PBEsol predicts that SrTiO₃ perovskite ((110) film clamped to the lattice of BaSnO3, space group Cc) (remark: not checked against measurements) has a softest optical mode frequency at Γ (20 atoms per cell, LO-TO splitting not included) of 58 cm-1 and a highest Γ-point optical phonon frequency (20-atom cell, without LO-TO splitting) of 776 cm-1.

PBEsol predicts that (Ga + V)-doped rutile TiO₂ (8-f.u. cell, Ti sites substituted with 1 Ga and 1 V) (lowest arrangement found, stress-free, space group P1) (remark: not checked against measurements) has a softest optical mode frequency at Γ (24 atoms per cell, LO-TO splitting not included) of 86 cm-1 and a highest Γ-point optical phonon frequency (24-atom cell, without LO-TO splitting) of 826 cm-1.

PBEsol gives Ba-doped SrTiO₃ perovskite (3 Ba replacing Sr per 4 f.u.) (lowest arrangement found, (001) film at -3% biaxial strain, space group P4mm) (remark: not checked against measurements; for one orientation of the dopants) a softest optical mode frequency at Γ (20 atoms per cell, LO-TO splitting not included) of 100 cm-1 and a highest Γ-point optical phonon frequency (20-atom cell, without LO-TO splitting) of 818 cm-1.

PBEsol gives perovskite SrHfO3 ((001) film at +1% biaxial strain, space group Pnma) (remark: not checked against measurements) a softest optical mode frequency at Γ (20 atoms per cell, LO-TO splitting not included) of 80 cm-1 and a highest Γ-point optical phonon frequency (20-atom cell, without LO-TO splitting) of 799 cm-1.

PBEsol predicts that Al-doped rutile TiO₂ with 2 Al replacing Ti and 1 O vacancy per 16 formula units (lowest arrangement found, (101) film at 0% biaxial strain, space group Cm) (remark: not checked against measurements; functionals give different space groups; for one orientation of the dopants) has a softest optical mode frequency at Γ (47 atoms per cell, LO-TO splitting not included) of 65 cm-1 and a highest Γ-point optical phonon frequency (47-atom cell, without LO-TO splitting) of 883 cm-1.

PBEsol predicts that rutile TiO2 ((101) film strained 50% of the way to the lattice of RuO2, space group P21/c) (remark: not checked against measurements) has a softest optical mode frequency at Γ (24 atoms per cell, LO-TO splitting not included) of 24 cm-1 and a highest Γ-point optical phonon frequency (24-atom cell, without LO-TO splitting) of 806 cm-1.

PBEsol predicts that TiO₂ (rutile) ((001) film at -1% biaxial strain, space group P42/mnm) (remark: not checked against measurements) has a softest optical mode frequency at Γ (24 atoms per cell, LO-TO splitting not included) of 33 cm-1 and a highest Γ-point optical phonon frequency (24-atom cell, without LO-TO splitting) of 812 cm-1.

PBEsol gives Mg-doped SrTiO₃ perovskite (1 Mg replacing Sr per 4 f.u.) (stress-free, space group Pm) (remark: not checked against measurements) a softest optical mode frequency at Γ (20 atoms per cell, LO-TO splitting not included) of 69 cm-1 and a highest Γ-point optical phonon frequency (20-atom cell, without LO-TO splitting) of 811 cm-1.

PBEsol gives a rutile-based superlattice of TiO₂ and GeO₂ layered parallel to the (110) plane (3 and 1 cation planes in turn, stress-free, space group Pmmm) (remark: not checked against measurements) a softest optical mode frequency at Γ (48 atoms per cell, LO-TO splitting not included) of 40 cm-1 and a highest Γ-point optical phonon frequency (48-atom cell, without LO-TO splitting) of 806 cm-1.

PBEsol gives rocksalt MgO ((111) film clamped to the lattice of VN, space group R-3m) (remark: not checked against measurements) a softest optical mode frequency at Γ (16 atoms per cell, LO-TO splitting not included) of 290 cm-1 and a highest Γ-point optical phonon frequency (16-atom cell, without LO-TO splitting) of 597 cm-1.

PBEsol predicts that Nd-doped anatase TiO₂ with 2 Nd substituting for Ti and 1 oxygen vacancy per 8 formula units (lowest arrangement found, stress-free, space group P1) (remark: not checked against measurements; the anatase cell is probably only metastable; the anatase cell is partly reconstructed) has a softest optical mode frequency at Γ (23 atoms per cell, LO-TO splitting not included) of 53 cm-1 and a highest Γ-point optical phonon frequency (23-atom cell, without LO-TO splitting) of 884 cm-1.

PBEsol gives Sr₃Ti₂O₇:Sn (Ruddlesden-Popper structure, 2 Sn in place of Ti per 2 f.u.) (lowest arrangement found, stress-free, space group P21/m) (remark: not checked against measurements) a softest optical mode frequency at Γ (24 atoms per cell, LO-TO splitting not included) of 26 cm-1 and a highest Γ-point optical phonon frequency (24-atom cell, without LO-TO splitting) of 780 cm-1.

PBEsol predicts that perovskite SrTiO3 ((001) film at +0.5% biaxial strain, space group Ima2) (remark: not checked against measurements; its symmetry isn't settled) has a softest optical mode frequency at Γ (20 atoms per cell, LO-TO splitting not included) of 23 cm-1 and a highest Γ-point optical phonon frequency (20-atom cell, without LO-TO splitting) of 818 cm-1.

PBEsol gives a rutile-based superlattice of TiO₂ and HfO₂ layered parallel to the (101) plane (1 and 1 cation planes in turn, stress-free, space group Pc) (remark: not checked against measurements) a softest optical mode frequency at Γ (24 atoms per cell, LO-TO splitting not included) of 76 cm-1 and a highest Γ-point optical phonon frequency (24-atom cell, without LO-TO splitting) of 802 cm-1.

PBEsol predicts that the 8-formula-unit anatase TiO₂ cell containing 4 Al_Ti and 2 oxygen vacancies (V_O) (lowest arrangement found, stress-free, space group P1) (remark: not checked against measurements; the anatase cell is probably only metastable; the anatase cell is partly reconstructed) has a softest optical mode frequency at Γ (22 atoms per cell, LO-TO splitting not included) of 78 cm-1 and a highest Γ-point optical phonon frequency (22-atom cell, without LO-TO splitting) of 977 cm-1.

PBEsol gives TiO₂ (rutile) ((110) film strained 25% of the way to the lattice of WO2, space group Imma) (remark: not checked against measurements) a softest optical mode frequency at Γ (24 atoms per cell, LO-TO splitting not included) of 41 cm-1 and a highest Γ-point optical phonon frequency (24-atom cell, without LO-TO splitting) of 792 cm-1.